Relaxed structures from a DFT study of Sn on Si's site at the C core of the Frank partial of vacancy type in SiC (P63mc)

They can include metastable forms and reference structures, such as a clean host or a free molecule. Learned potentials proposed many of the starting structures, and made any amorphous part.

The defect in the dipole's cell (C360Si359Sn), relaxed in r2SCAN:
720
Lattice="15.9459 -19.0004 0.0069 16.0182 19.0004 0.1043 0 0 12.3107" pbc="T T T"
C 15.937 -9.074 0.031
Si 19.473 -8.433 0.048
Si 10.671 -5.581 0.027
C 21.252 -8.995 0.051
C 14.2 -6.489 0.052
C 19.483 -6.546 0.072
Si 15.986 -5.93 0.069
Si 21.237 -5.865 0.074
C 16.037 -4.06 0.106
C 21.255 -3.999 0.095
C 10.74 -3.719 0.091
Si 17.8 -3.438 0.111
Si 12.568 -3.34 0.114
C 8.989 2.861 0.116
Si 21.249 3.99 0.148
C 10.688 5.603 0.115
Si 7.115 5.75 0.066
C 16.01 5.929 0.124
C 21.275 5.85 0.107
Si 12.457 6.373 0.119
Si 17.77 6.57 0.117
C 7.125 7.656 0.064
C 12.467 8.252 0.097
C 17.766 8.461 0.093
Si 10.659 8.68 0.086
Si 15.99 9.077 0.092
C 10.662 10.562 0.065
C 17.878 -1.565 0.151
C 12.701 -1.513 0.189
Si 10.99 -0.873 0.237
Si 16.138 -0.936 0.162
Si 21.361 -0.914 0.152
C 16.131 0.929 0.195
Si 14.396 1.549 0.209
Si 19.542 1.551 0.224
C 14.296 3.409 0.163
C 19.494 3.421 0.157
Si 10.735 3.744 0.153
Si 16.034 4.056 0.154
C 11.049 0.916 0.294
C 21.279 0.916 0.305
Si 9.228 1.019 0.393
Si 6.351 0.235 1.22
C 4.489 -0.355 1.343
C 25.257 0.461 1.345
C 8.005 -3.322 1.438
C 2.622 -2.9 1.445
Si 4.453 -2.305 1.419
Si 0.783 0.326 1.424
C 16.778 -16.751 1.468
C 18.614 -14.197 1.518
C 13.231 -14.037 1.499
Si 15.029 -13.487 1.511
Si 20.402 -13.512 1.546
C 15.041 -11.57 1.542
C 9.73 -11.101 1.519
Si 13.286 -10.823 1.536
C 7.943 -8.395 1.507
Si 11.518 -8.152 1.542
C 6.167 -5.676 1.478
Si 7.975 -5.231 1.472
Si 24.229 -1.104 1.539
C 30.887 -0.305 1.536
Si 27.183 0.532 1.478
C 6.345 2.291 1.475
Si 2.659 2.881 1.467
C 20.399 -11.584 1.573
Si 18.606 -10.994 1.561
C 18.598 -9.095 1.581
C 13.269 -8.932 1.556
C 23.924 -8.747 1.6
Si 16.831 -8.456 1.577
Si 22.118 -8.305 1.595
C 16.848 -6.568 1.604
C 22.118 -6.437 1.61
C 11.53 -6.271 1.563
Si 18.613 -5.936 1.614
Si 13.348 -5.835 1.595
Si 23.865 -5.711 1.6
C 18.651 -4.064 1.643
C 13.414 -3.986 1.645
C 23.844 -3.891 1.598
Si 20.4 -3.405 1.642
Si 9.827 -3.015 1.621
Si 25.496 -2.978 1.592
C 29.103 -2.934 1.567
C 27.363 2.521 1.562
Si 29.184 3.027 1.574
Si 8.038 3.307 1.629
Si 23.877 3.8 1.577
C 8.027 5.218 1.616
C 23.932 5.646 1.589
Si 25.753 6.002 1.602
Si 9.776 6.096 1.645
Si 20.414 6.508 1.644
C 9.795 7.98 1.627
Si 7.981 8.375 1.604
C 15.122 8.421 1.635
C 20.416 8.39 1.623
Si 23.992 8.719 1.611
Si 13.328 8.94 1.631
Si 18.654 9.077 1.626
C 13.317 10.84 1.608
C 18.639 10.976 1.608
Si 11.509 11.297 1.602
Si 22.202 11.413 1.604
Si 16.855 11.633 1.604
C 11.493 13.212 1.589
C 16.838 13.556 1.583
Si 13.213 14.087 1.581
Si 18.635 14.174 1.577
Si 14.962 16.755 1.556
Si 15.194 -3.419 1.653
C 15.285 -1.554 1.7
C 20.494 -1.544 1.684
Si 13.557 -0.916 1.726
Si 18.736 -0.937 1.694
Si 16.964 1.562 1.733
C 11.681 3.32 1.704
C 16.898 3.438 1.696
C 22.092 3.359 1.691
Si 13.412 3.989 1.696
Si 18.643 4.055 1.692
C 13.372 5.84 1.663
C 18.641 5.931 1.659
Si 15.125 6.535 1.659
C 9.956 -1.182 1.803
C 13.574 0.926 1.757
C 18.7 0.927 1.752
Si 11.833 1.505 1.807
Si 22.168 1.514 1.883
C 8.768 -0.07 2.042
C 7.283 -0.558 2.604
Si 24.477 1.275 2.831
Si 7.183 -2.512 2.908
Si 3.561 0.308 2.915
C 14.037 -16.691 3.003
Si 15.868 -16.096 3.011
C 15.91 -14.171 3.045
Si 12.38 -13.298 3.044
Si 8.848 -7.855 3.043
C 8.839 -5.956 3.023
Si 5.313 -4.947 3.009
C 5.344 -3.001 2.97
C 1.713 -0.323 2.952
C 28.055 -0.269 3.039
C 3.582 2.24 2.997
Si 5.4 2.913 3.023
Si 17.709 -13.553 3.06
C 17.715 -11.635 3.092
C 12.383 -11.385 3.071
Si 15.942 -10.969 3.086
Si 21.263 -10.881 3.119
Si 10.637 -10.571 3.061
C 15.938 -9.074 3.109
C 21.252 -8.994 3.128
C 10.602 -8.681 3.073
Si 14.182 -8.368 3.102
Si 19.473 -8.433 3.126
Si 24.797 -8.041 3.14
C 14.204 -6.491 3.13
C 19.483 -6.546 3.15
C 24.798 -6.171 3.138
Si 15.988 -5.93 3.147
Si 10.668 -5.576 3.099
Si 26.518 -5.27 3.134
C 10.72 -3.711 3.15
Si 22.992 -3.317 3.136
C 26.49 -3.34 3.128
Si 28.152 -2.334 3.1
C 23.157 -1.421 3.11
Si 29.955 0.357 3.071
C 24.697 3.093 3.095
Si 26.542 3.325 3.111
C 5.379 4.876 3.076
C 26.6 5.247 3.136
Si 7.115 5.748 3.141
Si 23.073 6.327 3.14
C 7.125 7.655 3.14
C 23.074 8.2 3.147
C 10.661 10.561 3.142
C 21.303 10.846 3.145
C 15.972 10.981 3.147
Si 14.172 11.551 3.142
Si 19.537 11.587 3.142
C 14.144 13.493 3.123
C 19.527 13.507 3.121
Si 15.925 14.188 3.118
C 15.897 16.118 3.096
Si 17.722 16.752 3.084
Si 21.237 -5.865 3.152
C 16.042 -4.06 3.183
C 21.255 -3.999 3.173
Si 17.802 -3.438 3.189
Si 12.56 -3.338 3.184
C 17.879 -1.565 3.229
Si 16.139 -0.935 3.24
Si 21.361 -0.914 3.229
C 8.99 2.864 3.194
C 14.297 3.409 3.24
C 19.493 3.421 3.235
Si 10.735 3.745 3.23
Si 21.249 3.989 3.226
Si 16.034 4.056 3.231
C 10.688 5.603 3.192
C 21.275 5.85 3.185
C 16.011 5.929 3.201
Si 12.457 6.373 3.196
Si 17.77 6.571 3.194
C 12.467 8.252 3.174
C 17.767 8.463 3.169
Si 10.658 8.68 3.163
Si 21.32 8.955 3.157
Si 15.99 9.077 3.169
C 12.697 -1.512 3.265
Si 10.986 -0.871 3.314
C 16.131 0.93 3.271
Si 14.396 1.55 3.285
Si 19.542 1.551 3.301
C 11.047 0.917 3.371
C 21.279 0.915 3.383
Si 9.226 1.023 3.471
Si 6.353 0.235 4.296
C 4.488 -0.354 4.421
C 25.257 0.461 4.423
C 16.777 -16.751 4.544
Si 7.975 -5.227 4.539
C 8.003 -3.318 4.466
C 2.622 -2.9 4.522
Si 4.453 -2.304 4.497
Si 0.781 0.326 4.499
Si 2.658 2.882 4.542
C 18.613 -14.196 4.594
C 13.231 -14.037 4.577
Si 15.029 -13.487 4.589
Si 20.4 -13.509 4.619
C 15.041 -11.57 4.619
C 20.398 -11.582 4.648
C 9.73 -11.1 4.597
Si 18.605 -10.993 4.637
Si 13.286 -10.823 4.614
C 13.269 -8.932 4.633
C 7.944 -8.393 4.579
Si 11.518 -8.15 4.617
C 11.529 -6.269 4.634
C 6.167 -5.674 4.557
C 29.103 -2.934 4.642
Si 24.229 -1.104 4.617
C 30.886 -0.305 4.612
Si 27.183 0.532 4.556
C 6.345 2.294 4.552
C 27.363 2.521 4.64
Si 14.962 16.755 4.629
C 18.598 -9.094 4.658
C 23.924 -8.747 4.677
Si 16.831 -8.456 4.655
Si 22.118 -8.305 4.673
C 16.848 -6.567 4.683
C 22.118 -6.437 4.688
Si 18.613 -5.936 4.692
Si 13.348 -5.834 4.669
Si 23.865 -5.711 4.678
C 18.652 -4.064 4.721
C 13.415 -3.985 4.713
C 23.844 -3.891 4.676
Si 15.194 -3.419 4.726
Si 20.4 -3.404 4.72
Si 9.824 -3.013 4.686
Si 25.496 -2.978 4.67
Si 29.184 3.027 4.652
Si 8.038 3.312 4.705
Si 23.877 3.8 4.655
C 8.026 5.221 4.692
C 23.932 5.646 4.667
C 13.372 5.84 4.74
C 18.641 5.931 4.736
Si 25.753 6.002 4.679
Si 9.776 6.097 4.722
Si 15.125 6.535 4.736
Si 20.414 6.508 4.722
C 9.795 7.981 4.705
Si 7.981 8.375 4.681
C 15.122 8.421 4.712
C 20.416 8.391 4.7
Si 23.992 8.72 4.686
Si 13.328 8.94 4.708
Si 18.654 9.077 4.704
C 13.317 10.84 4.685
C 18.639 10.976 4.685
Si 11.509 11.297 4.679
Si 22.202 11.414 4.682
Si 16.855 11.633 4.682
C 11.493 13.212 4.666
C 16.838 13.556 4.661
Si 13.212 14.087 4.657
Si 18.635 14.174 4.654
C 15.284 -1.554 4.776
C 20.495 -1.544 4.762
Si 13.557 -0.915 4.802
Si 18.736 -0.937 4.772
C 13.576 0.926 4.832
C 18.7 0.927 4.83
Si 16.963 1.562 4.81
C 11.682 3.321 4.781
C 16.897 3.438 4.774
C 22.092 3.359 4.769
Si 13.413 3.99 4.773
Si 18.642 4.055 4.769
C 9.952 -1.179 4.883
Si 11.838 1.507 4.882
Si 22.168 1.514 4.961
C 8.767 -0.061 5.121
C 7.283 -0.553 5.685
Si 24.477 1.275 5.909
C 5.345 -3.002 6.049
Si 7.189 -2.518 5.95
C 1.708 -0.323 6.028
Si 3.555 0.309 5.989
C 14.037 -16.691 6.081
Si 15.869 -16.096 6.089
C 15.911 -14.171 6.123
Si 17.709 -13.553 6.137
Si 12.381 -13.298 6.121
C 12.384 -11.385 6.148
Si 10.638 -10.572 6.138
C 10.604 -8.683 6.149
Si 8.852 -7.859 6.115
C 8.846 -5.969 6.088
Si 5.312 -4.947 6.088
C 28.055 -0.27 6.117
Si 29.955 0.356 6.149
C 3.579 2.244 6.072
Si 5.392 2.934 6.09
C 5.375 4.887 6.149
C 17.716 -11.635 6.169
Si 15.942 -10.968 6.164
Si 21.262 -10.882 6.197
C 15.937 -9.074 6.187
C 21.252 -8.995 6.206
Si 14.18 -8.367 6.18
Si 19.473 -8.433 6.204
Si 24.797 -8.041 6.217
C 14.201 -6.489 6.207
C 19.483 -6.546 6.228
C 24.799 -6.171 6.216
Si 15.986 -5.93 6.225
Si 21.237 -5.865 6.23
Si 10.671 -5.576 6.17
Si 26.519 -5.27 6.212
C 10.741 -3.712 6.208
Si 22.992 -3.317 6.214
C 26.491 -3.34 6.205
Si 28.154 -2.334 6.177
C 23.157 -1.421 6.188
C 24.697 3.093 6.173
Si 26.542 3.325 6.189
C 26.6 5.247 6.213
Si 7.114 5.752 6.217
Si 23.073 6.329 6.218
C 7.125 7.657 6.218
C 23.075 8.203 6.225
C 17.766 8.461 6.246
Si 10.659 8.68 6.241
Si 21.32 8.956 6.235
Si 15.99 9.077 6.246
C 10.662 10.562 6.22
C 21.302 10.847 6.223
C 15.971 10.98 6.224
Si 14.171 11.551 6.219
Si 19.536 11.585 6.22
C 14.142 13.492 6.199
C 19.525 13.507 6.199
Si 15.921 14.187 6.194
C 15.889 16.117 6.169
Si 17.708 16.75 6.155
C 16.038 -4.06 6.261
C 21.255 -3.999 6.251
Si 17.8 -3.438 6.267
Si 12.569 -3.338 6.253
C 17.878 -1.565 6.307
C 12.697 -1.511 6.342
Si 16.138 -0.935 6.317
Si 21.361 -0.914 6.307
C 16.131 0.93 6.349
C 8.993 2.874 6.269
C 14.296 3.409 6.318
C 19.493 3.421 6.313
Si 10.737 3.749 6.307
Si 21.249 3.99 6.303
Si 16.034 4.056 6.309
C 10.689 5.606 6.27
C 16.01 5.929 6.279
C 21.275 5.85 6.263
Si 12.458 6.375 6.274
Si 17.77 6.57 6.271
C 12.467 8.253 6.252
Si 10.985 -0.868 6.39
C 11.057 0.92 6.445
Si 14.395 1.55 6.363
Si 19.542 1.551 6.379
C 21.278 0.916 6.461
Si 9.241 1.042 6.542
Si 6.32 0.303 7.346
C 8.075 -3.377 7.426
C 4.48 -0.352 7.496
C 25.257 0.461 7.501
C 16.778 -16.751 7.622
C 6.164 -5.672 7.635
Si 7.981 -5.245 7.599
C 2.593 -2.903 7.587
Si 4.412 -2.313 7.564
Si 0.782 0.325 7.578
Si 27.183 0.532 7.633
C 6.331 2.327 7.613
Si 2.659 2.882 7.621
C 18.614 -14.196 7.672
C 13.231 -14.037 7.655
Si 15.029 -13.487 7.667
Si 20.401 -13.51 7.699
C 15.041 -11.569 7.697
C 20.399 -11.583 7.727
C 9.73 -11.099 7.674
Si 18.606 -10.993 7.716
Si 13.285 -10.822 7.692
C 18.598 -9.095 7.736
C 13.267 -8.931 7.711
Si 16.83 -8.456 7.733
C 7.946 -8.387 7.657
Si 11.516 -8.149 7.695
C 11.525 -6.267 7.713
Si 13.344 -5.833 7.748
Si 9.848 -3.017 7.735
Si 25.497 -2.978 7.747
C 29.104 -2.934 7.721
Si 24.229 -1.104 7.694
C 30.887 -0.306 7.691
C 27.364 2.521 7.717
Si 29.185 3.027 7.729
Si 23.877 3.8 7.733
C 23.932 5.646 7.744
C 11.493 13.212 7.744
C 16.83 13.552 7.737
Si 13.213 14.087 7.735
Si 18.625 14.169 7.73
Si 14.963 16.754 7.708
C 23.924 -8.747 7.755
Si 22.118 -8.305 7.75
C 16.847 -6.567 7.76
C 22.118 -6.437 7.766
Si 18.612 -5.936 7.77
Si 23.865 -5.711 7.756
C 18.65 -4.064 7.799
C 13.407 -3.984 7.794
C 23.844 -3.891 7.753
Si 15.19 -3.418 7.806
Si 20.399 -3.405 7.798
C 20.494 -1.544 7.84
Si 8.036 3.316 7.78
C 22.092 3.359 7.846
Si 18.642 4.055 7.847
C 8.026 5.224 7.77
C 13.372 5.84 7.818
C 18.64 5.931 7.814
Si 25.753 6.003 7.757
Si 9.776 6.098 7.8
Si 15.125 6.535 7.814
Si 20.414 6.508 7.799
C 9.796 7.981 7.783
Si 7.981 8.375 7.759
C 15.122 8.421 7.79
C 20.416 8.39 7.777
Si 23.993 8.723 7.765
Si 13.328 8.94 7.786
Si 18.652 9.074 7.78
C 13.317 10.84 7.763
C 18.636 10.97 7.76
Si 11.509 11.297 7.756
Si 22.2 11.415 7.76
Si 16.853 11.63 7.759
C 15.283 -1.554 7.854
Si 13.556 -0.915 7.879
Si 18.735 -0.937 7.85
C 13.575 0.926 7.912
C 18.7 0.927 7.908
Si 16.962 1.561 7.888
C 11.681 3.322 7.859
C 16.897 3.438 7.852
Si 13.412 3.989 7.852
C 9.941 -1.171 7.96
Si 11.837 1.508 7.962
Si 22.168 1.515 8.039
C 8.784 0.011 8.174
C 7.285 -0.312 8.758
Si 24.477 1.275 8.987
C 5.172 -3.055 9.127
Sn 7.203 -2.434 9.105
C 1.711 -0.323 9.108
Si 3.559 0.311 9.072
C 14.038 -16.691 9.159
Si 15.87 -16.097 9.167
C 15.911 -14.171 9.201
Si 17.71 -13.553 9.216
Si 12.38 -13.297 9.199
C 17.716 -11.635 9.247
C 12.383 -11.384 9.226
Si 15.941 -10.968 9.242
Si 10.637 -10.57 9.216
C 10.602 -8.679 9.228
Si 8.849 -7.852 9.197
C 8.836 -5.952 9.178
Si 5.279 -4.968 9.164
C 28.056 -0.27 9.195
Si 29.956 0.356 9.227
C 3.581 2.244 9.152
Si 5.395 2.927 9.176
C 5.378 4.882 9.232
Si 17.711 16.751 9.24
Si 21.263 -10.882 9.275
C 15.936 -9.073 9.264
C 21.252 -8.995 9.284
Si 14.18 -8.366 9.257
Si 19.473 -8.433 9.281
Si 24.797 -8.041 9.295
C 14.199 -6.489 9.285
C 19.482 -6.546 9.305
C 24.799 -6.171 9.294
Si 15.985 -5.93 9.302
Si 21.237 -5.865 9.308
Si 10.665 -5.573 9.251
Si 26.519 -5.27 9.29
C 16.037 -4.06 9.339
C 21.255 -3.999 9.328
C 10.715 -3.707 9.299
Si 17.799 -3.438 9.344
Si 12.556 -3.337 9.336
Si 22.992 -3.317 9.291
C 26.491 -3.34 9.283
Si 28.154 -2.334 9.255
C 23.157 -1.421 9.266
C 24.697 3.093 9.25
Si 26.542 3.325 9.267
C 26.6 5.247 9.291
C 10.688 5.605 9.348
Si 7.115 5.751 9.297
C 21.275 5.851 9.34
Si 23.074 6.329 9.295
Si 17.77 6.57 9.349
C 7.125 7.657 9.296
C 23.075 8.204 9.302
C 12.467 8.252 9.33
C 17.766 8.461 9.325
Si 10.659 8.681 9.319
Si 21.319 8.955 9.312
Si 15.99 9.076 9.324
C 10.662 10.562 9.298
C 21.299 10.844 9.3
C 15.971 10.979 9.303
Si 14.171 11.551 9.298
Si 19.525 11.575 9.298
C 14.141 13.492 9.278
C 19.502 13.484 9.276
Si 15.921 14.186 9.274
C 15.891 16.116 9.251
C 17.878 -1.565 9.384
C 12.696 -1.511 9.418
Si 16.138 -0.935 9.395
Si 21.361 -0.914 9.385
C 16.131 0.929 9.427
Si 14.395 1.549 9.441
C 8.986 2.875 9.352
C 14.296 3.409 9.396
C 19.493 3.421 9.39
Si 10.735 3.748 9.386
Si 21.249 3.99 9.381
Si 16.034 4.056 9.387
C 16.01 5.929 9.357
Si 12.458 6.374 9.352
Si 10.985 -0.869 9.468
C 11.059 0.92 9.53
C 21.278 0.916 9.538
Si 19.542 1.551 9.457
Si 9.242 1.044 9.63
Si 6.359 0.302 10.463
C 4.494 -0.347 10.574
C 25.257 0.461 10.578
C 16.778 -16.751 10.7
C 13.231 -14.037 10.732
Si 15.029 -13.487 10.744
C 7.945 -8.388 10.737
C 6.162 -5.677 10.709
Si 7.984 -5.265 10.728
C 2.594 -2.901 10.691
Si 4.413 -2.307 10.664
Si 0.783 0.325 10.657
Si 27.183 0.532 10.711
C 6.34 2.313 10.718
Si 2.659 2.882 10.7
C 18.614 -14.197 10.751
Si 20.402 -13.511 10.779
C 15.041 -11.569 10.775
C 20.399 -11.584 10.806
C 9.73 -11.099 10.752
Si 18.606 -10.994 10.794
Si 13.285 -10.823 10.769
C 18.598 -9.095 10.814
C 13.267 -8.931 10.789
C 23.924 -8.747 10.833
Si 16.83 -8.456 10.81
Si 22.118 -8.305 10.828
Si 11.516 -8.149 10.773
C 16.847 -6.567 10.837
C 22.118 -6.437 10.843
C 11.524 -6.267 10.792
Si 18.612 -5.936 10.847
Si 13.344 -5.833 10.826
Si 23.865 -5.711 10.833
C 23.844 -3.891 10.831
C 8.078 -3.406 10.811
Si 25.497 -2.978 10.825
C 29.104 -2.934 10.799
Si 24.229 -1.104 10.772
C 30.887 -0.306 10.769
C 27.363 2.521 10.795
Si 29.185 3.027 10.807
Si 23.877 3.8 10.81
C 23.932 5.646 10.822
Si 25.753 6.003 10.834
Si 7.981 8.375 10.838
Si 23.993 8.723 10.843
C 13.317 10.84 10.841
C 18.636 10.97 10.843
Si 11.509 11.297 10.835
Si 22.198 11.412 10.836
Si 16.853 11.631 10.838
C 11.493 13.212 10.822
C 16.831 13.553 10.818
Si 13.213 14.087 10.814
Si 18.626 14.17 10.812
Si 14.963 16.754 10.788
C 18.65 -4.064 10.876
C 13.405 -3.984 10.873
Si 15.189 -3.419 10.883
Si 20.399 -3.404 10.875
Si 9.862 -3.029 10.879
C 15.283 -1.554 10.931
C 20.494 -1.544 10.917
Si 18.735 -0.937 10.928
Si 8.037 3.317 10.866
C 11.682 3.321 10.938
C 16.897 3.438 10.929
C 22.092 3.359 10.924
Si 13.412 3.989 10.93
Si 18.642 4.055 10.925
C 8.026 5.224 10.851
C 13.372 5.84 10.896
C 18.64 5.931 10.892
Si 9.776 6.098 10.879
Si 15.125 6.535 10.892
Si 20.414 6.508 10.877
C 9.796 7.981 10.861
C 15.122 8.421 10.868
C 20.416 8.39 10.856
Si 13.328 8.94 10.864
Si 18.652 9.074 10.861
C 9.966 -1.189 11.035
Si 13.556 -0.917 10.957
C 13.577 0.925 10.992
C 18.7 0.927 10.986
Si 11.839 1.506 11.043
Si 16.963 1.561 10.966
Si 22.168 1.514 11.116
C 8.78 -0.075 11.271
C 7.292 -0.562 11.817
Si 3.562 0.31 12.148
Si 24.477 1.275 12.064
C 14.037 -16.691 12.236
Si 15.87 -16.096 12.245
Si 5.312 -4.949 12.241
C 5.346 -3.003 12.203
Si 7.193 -2.525 12.185
C 1.712 -0.322 12.187
C 3.581 2.242 12.231
C 15.911 -14.171 12.278
Si 17.71 -13.553 12.294
Si 12.381 -13.298 12.276
C 17.716 -11.635 12.325
C 12.384 -11.385 12.304
Si 15.942 -10.969 12.319
Si 10.638 -10.572 12.294
C 10.605 -8.684 12.307
Si 14.18 -8.367 12.335
Si 8.852 -7.864 12.283
C 8.846 -5.976 12.272
Si 28.154 -2.334 12.333
C 23.157 -1.421 12.343
C 28.056 -0.269 12.272
Si 29.956 0.356 12.305
Si 5.396 2.924 12.261
C 24.697 3.093 12.328
Si 26.542 3.325 12.344
C 5.377 4.881 12.313
C 15.889 16.117 12.333
Si 17.708 16.751 12.324
Si 21.263 -10.882 12.353
Si 24.797 -8.041 12.373
C 24.799 -6.171 12.371
Si 26.519 -5.27 12.367
Si 22.992 -3.317 12.369
C 26.491 -3.34 12.361
C 26.6 5.247 12.368
Si 23.073 6.329 12.373
C 23.075 8.203 12.38
Si 21.32 8.955 12.39
C 21.302 10.845 12.378
C 15.971 10.98 12.381
Si 14.171 11.551 12.376
Si 19.535 11.585 12.375
C 14.142 13.493 12.357
C 19.525 13.506 12.353
Si 15.921 14.187 12.353
